derived from a calculation of effective masses (r2SCAN on HSE06's structure, without spin-orbit coupling) run on Ba2PdTiO6 [Fm-3m] finished: n-type Fermi surface complexity factor Nv*K* = 30.9
derived from a calculation of effective masses (r2SCAN on HSE06's structure, without spin-orbit coupling) run on CuScTe2 [P6_3mc] finished: n-type Fermi surface complexity factor Nv*K* = 8.9